DFT results

We ran PBE on paraelectric LiNbO₃ (R3̄c, No. 167) (under 4 GPa) and found that its mean electron mass is 0.58 m_e. When 10H-SiC (P3m1, No. 156) (uniaxial [11̄00] strain of +1%) is calculated with GLLB-SC, the mean electron mass is 0.48 m_e. When unstrained SiC (α, P63mc) is measured, the electron mass is 0.6 m_e (averaged effective mass). When h-BN (ε_biax = -1.2% in the (0001) plane) is calculated with non-SCC DFTB+LJ (tight binding), the mean electron mass is 0.55 m_e. When Zr3Si5C8 (P-4) is calculated with r2SCAN, the mean electron mass is 0.50 m_e. We ran PBE+D3(BJ) on HfZrS₃Se (P3m1, No. 156) (uniaxial strain ∥ [0001]: +2%, transverse dimensions constant) and found that its mean electron mass is 0.50 m_e. When a sheet of Bi2Te2Se is calculated with PBEsol, the mean electron mass is 0.09 m_e. We ran LDA on magnesium cadmium zinc telluride (MgCd₂Zn₂Te₅) (Imm2, No. 44) (ε_biax = -1% in the (001) plane) and found that its mean electron mass is 0.09 m_e. When MgCdGeSiO₆ (R3, No. 146) (ε_biax = -3% in the (0001) plane) is calculated with r2SCAN, the mean electron mass is 0.35 m_e. We ran PBEsol on ceria (CeO₂) (Fm3̄m, No. 225) (remark: doubtful) and found that its mean electron mass is 3.15 m_e. When InSbSe₂Te (R3m, No. 160) is calculated with PBE+D3(BJ) (remark: doubtful: the gap is so narrow that the bands may be inverted), the mean electron mass is 0.20 m_e. We ran PBE on strontium iron zirconium oxide (SrFe₂ZrO₆) (R32, No. 155) (remark: doubtful) and found that its mean electron mass is 6.75 m_e. When ScGe2TaO6 (Fm-3m) is calculated with mBJ, the mean electron mass is 0.36 m_e. When strontium zirconium tin oxide (Sr₂ZrSnO₆) (P4/mcc, No. 124) is calculated with PBE, the mean electron mass is 0.42 m_e. When ScLaO3 (R3c) is calculated with vdW-DF-C09 (remark: doubtful), the mean electron mass is 1.07 m_e. When In₃Al₃P₂As₄ (Cm, No. 8) (ε_biax = +1.6% in the (010) plane) is calculated with PBEsol+D3, the mean electron mass is 0.07 m_e. When half-Heusler TiPtGe (F-43m) (+1.6% biaxial strain in the (001) plane, other dimensions held) is calculated with PBEsol (remark: doubtful), the mean electron mass is 0.54 m_e.